Cl2ORb4 [I4/mmm] | HSE06 | calculated bandgap energy: 1.65 eV